Computed values

| Crystal | Symmetry | System | Method | Remark | Result |
|---|---|---|---|---|---|
| As2Ga3InSb2 | No. 38 | - | r²SCAN+rVV10 | - | calculated energy gap between occupied and unoccupied states 0.016 eV |
| C2HfSi | No. 156 | La replacing Hf (site 3 of 3), 1 out of 12 | HSE06@PBE | - | calculated energy gap between occupied and unoccupied states 1.103 eV; total magnetic moment per cell 1 μ_B; maximum atom-resolved spin moment 0.209 μ_B |
| indium gallium nitride (In5GaN6) | No. 156 | - | BLYP | - | calculated energy gap between occupied and unoccupied states 0.000 eV |
| SnGeS3Se | P1 | Cl substituting for S (site 1 of 3), 1 in 18 | r²SCANh | - | calculated energy gap between occupied and unoccupied states 1.271 eV; total magnetic moment per cell 1 μ_B; maximum atom-resolved spin moment 0.162 μ_B |
| lutetium bismuth aluminum oxide (LuBiAl2O6) | No. 146 | Sn replacing Bi, 1 out of 4 | HSE06@PBE | - | calculated energy gap between occupied and unoccupied states 1.101 eV; total magnetic moment per cell 1 μ_B; maximum atom-resolved spin moment 0.270 μ_B |
| ordered In0.625Al0.375N | No. 8 | neutral In vacancy (site 3 of 5), 32 atoms/cell | PBE+D3 | - | calculated energy gap between occupied and unoccupied states 0.000 eV |
| ordered Cd0.5Hg0.5Te | No. 160 | Li replacing Hg, 1 out of 7 | PBE | - | calculated energy gap between occupied and unoccupied states 0.000 eV |
| AsIn3Sb2 | No. 119 | - | BLYP | - | calculated energy gap between occupied and unoccupied states 0.000 eV |
| ordered Sn0.25Ge0.75 | No. 187 | Bi replacing Sn, dopant: Bi, 12.5% | PBEsol | - | calculated energy gap between occupied and unoccupied states 0.000 eV |
| ordered Ga0.125Al0.875N | No. 8 | Si replacing N (site 4 of 8), dopant: Si, 6.25% | LDA | - | calculated energy gap between occupied and unoccupied states 0.000 eV |
| AlGa5P3Sb3 | No. 156 | Ge replacing Ga (site 3 of 5), dopant: Ge, 20% | PBEsol | - | calculated energy gap between occupied and unoccupied states 0.000 eV |
| KRbAu2 | Fm-3m | - | PBE+D3 | - | calculated energy gap between occupied and unoccupied states 0.000 eV |
| FeIP | No. 31 | Ge replacing P, 1 out of 8 | optB86b-vdW | doubtful: the moment doesn't fit the electron count, so bands are partly filled on this k-mesh | calculated energy gap between occupied and unoccupied states 0.000 eV |
| lead zirconium titanium oxide (Pb3ZrTi2O9) | No. 6 | neutral Pb vacancy (6-fold site), 30 atoms/cell | PBE0 | - | calculated energy gap between occupied and unoccupied states 2.541 eV |
| Ge6Si5Sn | No. 156 | In replacing Sn, 1 out of 4 | HSE06 | - | calculated energy gap between occupied and unoccupied states 0.000 eV |
| Al2NP | No. 160 | - | PBEsol | - | calculated energy gap between occupied and unoccupied states 0.000 eV |
| Hg6S3Se2Te | No. 156 | - | HSE06+D3(BJ) | - | calculated energy gap between occupied and unoccupied states 0.144 eV |
| Si4Ge3Sn | R3m | neutral Sn interstitial, 32-atom cell | PBE | - | calculated energy gap between occupied and unoccupied states 0.000 eV |
| Ge2STe | Pm | neutral Ge interstitial, 32-atom cell | PBEsol | - | calculated energy gap between occupied and unoccupied states 0.000 eV |
| SnSi5 | P2/m | Bi substituting for Sn, 1 in 4 | PBE | - | calculated energy gap between occupied and unoccupied states 0.000 eV |
| cobalt bismuth tin oxide (CoBi2SnO6) | No. 146 | - | HSE06 | - | calculated energy gap between occupied and unoccupied states 3.037 eV; maximum atom-resolved spin moment 2.710 μ_B |
| α-quartz GeO2 | P3221 | neutral Ge vacancy, 27-atom cell | HSE06@PBE | - | calculated energy gap between occupied and unoccupied states 2.277 eV; total magnetic moment per cell 4 μ_B; maximum atom-resolved spin moment 0.626 μ_B |
| As5In7P2 | No. 160 | neutral As vacancy (site 2 of 5), 42 atoms/cell | HSE06+D4 | - | calculated energy gap between occupied and unoccupied states 0.000 eV; maximum atom-resolved spin moment 0.059 μ_B |
| Ga3AlPAs3 | R3m | neutral P vacancy, 32-atom cell | revPBE | - | calculated energy gap between occupied and unoccupied states 0.000 eV |